## clean Si(001)-2×1, strained by −1.5% in its plane, reaction AsH3(g) → AsH2* + H* (dissociative adsorption) at the two atoms of one dimer (bare Si and bare Si), 2.29 nm² cell
r²SCAN+rVV10 results
remark: this method missed its lab check on barriers
activation barrier relative to the adsorbed state: 0.61 eV
energy of the transition state above the separated reactants: -0.41 eV
reverse barrier: 2.09 eV

## AlFI(a) → AlI(a) + F(a) on IrAl(110)-Al/Ir
harmonic transition-state theory on r²SCAN+rVV10//rev-vdW-DF2 results
remark: the same calculation in rev-vdW-DF2 missed its lab check on barriers
base-10 logarithm of the forward reaction rate constant in s⁻¹ at 200 °C: 0.7
base-10 logarithm of the forward reaction rate constant in s⁻¹ at 300 °C: 2.7
base-10 logarithm of the forward reaction rate constant in s⁻¹ at 400 °C: 4.1
log10 kb (s⁻¹ per site, unit coverages) at 300 °C: 11.5

## amorphous form of In2O3, O atom (of a hydroxyl; neighbours In at 2.10 Å (which has 4 O), In at 2.13 Å (5 O); H at 0.983 Å; 0.98 Å from the defect) at interstitial H (charge +1; as a hydroxyl; nearest metals In at 2.7 Å, In at 2.8 Å, In at 3.1 Å, In at 3.2 Å and In at 3.2 Å), 1 eV broadening, energy scale calibrated to ZnO's measured peak
LAK with a full core hole on r²SCAN geometries results
remark: not checked against measurements; a learned potential made the glass; includes a lasting rearrangement of the glass
O K-edge absorption intensity at the top of peak 1 of 3 (as a cross section): 0.70 Mb
X-ray absorption cross-section σ at the 2nd of 3 O K-edge peaks: 1.46 Mb
O K-edge absorption cross section at the 3rd of 3 peaks: 0.54 Mb

## gas-phase abstraction Ru(C2H5)Cp(CO)2 + NH2 → Ru(C2H4)Cp(CO)2 + NH3
PBE0-D3(BJ)//ωB97X-D3(BJ) results
remark: the same calculation in ωB97M-V missed its lab check on transition metals' reaction enthalpies
heat of reaction ΔH at 298 K: -67.2 kJ mol⁻¹

## InAs (F-43m) with Be on 1.56% of the In sites (2.8×10²⁰ cm⁻³), periodic array of neutral dopants, at the undoped r2SCAN+rVV10 lattice, no spin-orbit coupling
LAK on r²SCAN geometries results
remark: not checked against measurements
Fermi energy measured down from the top of the valence band in the dopant-free host with as many holes and a uniform neutralizing background: 0.111 eV

## an isolated pair of neutral Cl and Kr atoms, lowest electronic state found, spin-unrestricted
scalar-relativistic r²SCAN results
net unpaired electron count at an internuclear distance of 1.1 Å: 1
net unpaired electron count at an internuclear distance of 1.2 Å: 1
net unpaired electron count at an internuclear distance of 1.3 Å: 1
net unpaired electron count at an internuclear distance of 1.4 Å: 1
net unpaired electron count at an internuclear distance of 1.5 Å: 1
net unpaired electron count at an internuclear distance of 1.6 Å: 1

## beta-Si3N4, defect pair of a hydrogen interstitial defect and carbon on the silicon site, net spin 1 μB at charge 0 and 0 μB at charge -1, in a metastable form at charge 0
HISS + one-dimensional multiphonon theory with HSE06 coupling results
remark: it has rearranged away from the named sites; one charge is never the lowest (negative U); other routes probably dominate; near or past the s-wave limit, so it only shows fast capture; such values missed their lab check badly, and real capture can be far faster
hole capture cross-section σp at 300 K via direct multiphonon emission, defect charge q = -1 before capture: 2.2e-16 cm²

## single gas-phase pair of neutral Si and Cd atoms, lowest electronic state found, classical scattering by the repulsive part of the potential, by centre-of-mass energy
scalar-relativistic r²SCAN results
remark: not checked against measurements
transport cross section at 100 eV: 3.76 Å²
transport cross section at 300 eV: 2.33 Å²
transport cross section at 1000 eV: 1.18 Å²
transport cross section at 3000 eV: 0.567 Å²

## O-site vacancy in 1:3 In:Zn amorphous oxide (cation atomic ratio)
DD-PBE0 results
remark: a learned potential made the glass; may be too deep; leaves out levels buried in the valence band; some of its traps are shallow in r2SCAN, and may ionise in a larger cell
standard deviation over sites of the occupied Kohn-Sham defect level, charge 0: 0.34 eV

## gas-phase reaction Ge(NMe2)4 → GeH(NMe2)3 + MeN=CH2
ωB97M-V//PBE0-D3(BJ) results
remark: not checked against measurements
heat of reaction at 298 K (ΔH, negative if exothermic): 115.7 kJ mol⁻¹
reaction Gibbs free energy at 298 K and 1 bar: 58 kJ mol⁻¹
reaction Gibbs free energy at 500 K and 1 bar: 19 kJ mol⁻¹
reaction Gibbs free energy at 700 K and 1 bar: -21 kJ mol⁻¹

## aqueous C4H5O4⁻, singlet, protonated at carboxyl O; ligand, in any protonation state: succinate
B3LYP-D4/C-PCM with 12 explicit outer waters results
mean number of hydrogen bonds accepted from the solute by outer-shell water molecules: 1
avg. no. of H-bonds accepted from outer H₂O: 6.3

## layer of P adatoms on the Si-terminated (112) surface of tetragonal MoSi2, 1.24 nm² cell
optB88-vdW//rev-vdW-DF2 results
remark: not checked against measurements; the surface itself rearranges; may be far too high, as forms that rebuild the surface were set aside
average formation energy per adsorbate at a coverage of 14.5 nm⁻², relative to gas-phase PH3 and H2: -0.53 eV

## bare (100) facet of MgO, reaction Mg* + HCOOH(g) → Mg(HCOO)* + H* (on O) at a top Mg atom (originally bonded to 5 O), 1.41 nm² cell
r²SCAN+rVV10 results
remark: not checked against measurements
energy change on ligand uptake: -1.65 eV

## non-crystalline Al2O3 layer over a non-crystalline InGaZn4O7 underlayer, O atom (bonded to 1 H at 0.96 Å and 2 Al at 1.79 to 1.81 Å; bonded to the added H; 4.3 Å into the amorphous Al2O3 from the interface) at an O vacancy with added 2 H (charge +2; 1.4 Å into the amorphous Al2O3 from the interface) in a stack
PBEsol ΔSCF on HSE06 geometries results
remark: atoms' shifts narrowly missed their lab check; one small model of the interface; includes a wider rearrangement of the stack
O 1s BE shift vs. the same atom without the defect: 2.58 eV
O 1s core-level shift in the initial-state approximation, with respect to the same atom in the absence of the defect: 2.09 eV
contribution of final-state screening to the oxygen 1s XPS shift compared with the same atom without the defect: 0.49 eV

## α-Al2O3 (R-3c), molybdenum on the aluminum site
HSE results
max. stable charge state q: 3 e

## zinc-blende Si0.5Ge0.5, defect pair of a silicon monovacancy and boron on the germanium site, an ordered alloy, in its lowest form at each charge
HSE results
remark: it may have changed its form; a charge isn't stable at this strain; not checked against measurements
Ev-referenced +1/0 charge-state transition energy at -2% biaxial strain in the (001) plane, most favourable orientation: -0.090 eV

## In-Ga-Zn oxide (amorphous, 2:1:1 metal atomic ratio), Ga atom (neighbours O at 1.78, 1.79 and 1.82 Å; H at 1.71 Å; nearest metal In at 3.14 Å; 1.71 Å from the defect) at an O vacancy holding one H (charge +1; as H on metal; the missing O was bonded to 3 In and 1 Ga; nearest metals In at 2.0 Å, Ga at 2.0 Å, In at 2.7 Å, In at 3.3 Å and Ga at 3.6 Å)
LAK on r²SCAN geometries results
remark: such values missed their lab check; a learned potential made the glass
gallium-71 quadrupolar coupling C_Q: 21.6 MHz
EFG asymmetry parameter η: 0.29

## In-Ga-Zn oxide (amorphous, 4:2:3 metal atomic ratio), O atom (bonded to 2 In and 1 Ga; 3.37 Å from the defect) at an O vacancy (charge +2; the missing O was bonded to 2 In, 1 Ga and 1 Zn; nearest metals Ga at 2.0 Å, In at 2.1 Å, In at 2.5 Å, Zn at 2.6 Å and Zn at 3.2 Å)
r²SCAN results
remark: such values missed their lab check; a learned potential made the glass
¹⁷O NMR quadrupolar coupling parameter C_Q: 3.73 MHz
EFG asymmetry parameter η: 0.76

## hydroxylated α-quartz SiO2(0001) (9.7 geminal silanols/nm²), ordered monolayer of the silanetriol C10H7F17O3Si (O-H* + R-Si(OH)3 → O-Si(OH)2R* + H2O, R = 1H,1H,2H,2H-perfluorodecyl), 2.44 molecules per nm², 1 per cell
BEEF-vdW on rev-vdW-DF2 geometries results
remark: this kind of calculation missed its lab check; such changes were mostly too negative; the silanes aren't cross-linked
work function shift ΔΦ on coating (vacuum-level step, excluding band bending): 0.87 eV

## dissociation of an isolated BF(NH2)2 molecule into B(NH2)2 and F⁻ upon capture of a free electron
CCSD(T)//ωB97X-D3(BJ) results
remark: not checked against measurements
0 K thermochemical limit for the reaction: 3.88 eV

## Al(N(CH3)2)2(dmap) adsorbed on Al/Ni-terminated NiAl(110), dmap: 1-dimethylamino-2-propoxide
rev-vdW-DF2 results
minimum bond length from adsorbed-species aluminum to surface nickel: 2.36 angstrom
shortest bond between an Al atom of the adsorbate and an Al atom of the surface: 2.88 angstrom
minimum bond length from adsorbed-species nitrogen to surface aluminum: 2.07 angstrom
r_max(C–C), adsorbate-internal bonds: 1.54 angstrom
aluminum–oxygen bond length in the adsorbate: 1.75 angstrom
carbon–oxygen bond length in the adsorbate: 1.41 angstrom

## Mo2N (I41/amd), titanium diffusing by the vacancy mechanism, on Mo's site, paired with a vacancy of Mo
PBEsol on r²SCAN geometries results
remark: the same calculation in r2SCAN missed its lab check; the host's order may not be its lowest; the perfect host can distort, which makes this less sure; may not be converged with the cell's size; a lower path may be missing
activation energy of diffusion at a fixed vacancy concentration: 2.88 eV

## Cu (111), bare, reaction HfCl4 → HfCl3* + Cl* at a full inhibitor layer of (dimethylamino)dimethyl(octyl)silane (bound by SiMe2(nOct)(NMe2) → SiC12H28N* + ½ H2; 1.3 per nm²), 1.48 nm² cell
r²SCAN+rVV10 results
remark: the inhibitors move aside, over an unknown barrier
Bader partial charge on the reacting Cu atom in the transition-state structure: 0.10 e
Bader partial charge on the reacting Hf atom in the transition-state structure: 2.17 e
Bader partial charge on the reacting Cl atom in the transition-state structure: -0.61 e

## gaseous InOF⁻, doublet, anion of: fluorooxoindium
ωB97X-D3(BJ) results
harmonic vibrational frequency of mode 1 of 3 (ascending order): 120 cm-1
harmonic vibrational frequency of mode 2 of 3 (ascending order): 421 cm-1
harmonic vibrational frequency of mode 3 of 3 (ascending order): 493 cm-1

## stepped 4H-SiC(000-1) surface with bilayer steps, H-terminated except at the reaction site, reaction PH2* → PH* + H* (decomposition of an adsorbed fragment; the group's H moves to a surface Si atom that is two bonds from its site) at two neighbouring atoms of a step's edge (Si-PH2 and bare Si), 2.62 nm² cell
RPBE//r²SCAN+rVV10 results
remark: r2SCAN+rVV10 missed its lab check on barriers
activation energy: 0.39 eV
reverse barrier: 0.58 eV

## Ti(OiPr)4 adsorbed on bare monoclinic HfO2(-111), coverage 0.57 per nm², intact
RPBE-D3//r²SCAN+rVV10 results
remark: not checked against measurements
energy of adsorption, negative when adsorption is favorable: -2.91 eV

## gas-phase reaction Al(iPr-amd)I2 → Al(CH3CH(CH3)NC(CH3)NCHCH3)I2 + CH3, iPr-amd: N,N'-diisopropylacetamidinate
CCSD(T)//PBE0-D3(BJ) results
remark: not checked against measurements
ΔH_rxn at 298 K: 332.6 kJ mol⁻¹

## bare RuAl(110), C atom (bonded to 3 H and C) of intact adsorbed HNEtMe, coverage 1.00 per nm²
RPBE ΔSCF on r²SCAN+rVV10 geometries results
remark: not checked against measurements
core-level C 1s binding-energy shift (relative to C bonded to 3 H and C in gaseous HNEtMe, after adding the adsorbate-free surface's work function): -1.08 eV

## reaction Rh(acac)(CO)2(g) + Al(CH3)3(g) → RhAl(s) + CH3CCC(CH3)O(g) + C2H2(g) + 3 CO(g) + 4 H2(g), acac: acetylacetonate
ωB97M(2) with measured sublimation enthalpies and rev-vdW-DF2's formation energy of the solid results
remark: the same calculation in ωB97M-V missed its lab check
298 K reaction enthalpy: 4.84 eV

## single gas-phase pair of neutral Ar and I atoms, lowest electronic state found, head-on collision, by centre-of-mass energy
scalar-relativistic ωB97M-V results
remark: not checked against measurements
closest-approach distance at 1 eV: 2.502 angstrom
closest-approach distance at 3 eV: 2.192 angstrom
closest-approach distance at 10 eV: 1.829 angstrom
closest-approach distance at 30 eV: 1.494 angstrom
closest-approach distance at 100 eV: 1.163 angstrom
closest-approach distance at 300 eV: 0.863 angstrom

## hydroxylated wurtzite ZnO(0001), with 5.6 bridging OH per nm², reaction O-H* + O-GaMe2* → (O)2GaMe* + CH4 (later ligand exchange; following O-H* + GaMe3 → O-GaMe2* + CH4; the grafted Ga is bonded to one O and one OH of the surface), 1.08 nm² cell
r²SCAN+rVV10 results
remark: not checked against measurements; may be largely strain; the polar slab has an unscreened field
ΔE to the non-interacting products (reaction energy): 0.36 eV
reaction energy with products still adsorbed: 0.03 eV
E_des of the gaseous product: 0.33 eV

## In-Ga-Zn oxide (amorphous, 5:1:6 metal atomic ratio), O atom (bonded to 3 In and 1 Ga; to 2 In and 1 Ga without the defect; 3.79 Å from the defect) at interstitial H (charge -1; as a hydroxyl; nearest metals In at 2.2 Å, Zn at 2.4 Å, Zn at 2.5 Å, In at 2.5 Å and In at 2.9 Å)
HSE06 on r²SCAN geometries results
remark: such values missed their lab check; a learned potential made the glass; metals trap two of the electrons, and in HSE06 such forms are almost never as stable as charge +1; includes a lasting rearrangement of the glass
¹⁷O NMR quadrupolar coupling parameter C_Q: -3.65 MHz